{"compound": "breaking of the germanium–germanium bond in Ge(SiH₃)₂(OH)-GeH₃ (a molecular model of SiGe) by reaction with liquid water", "system": "model with 3 extra explicit waters, reacting associatively in pure water", "method": "LC-ωPBE-D3(BJ)/SMD//B3LYP-D4", "remark": "this method missed its lab check; in ωB97M-V/SMD it lies below a neighboring minimum, so is no barrier from that side", "G(TS1) − G(separated reactants) for Ge–O bond formation with H transfer at 25 °C [kJ/mol]": 136.5, "G_rel of the 3rd TS (H transfer, T = 25 °C, zero at separated reactants) [kJ/mol]": 147.3, "ΔG(isolated reactants → H-transfer TS4) at 25 °C [kJ/mol]": 141.8}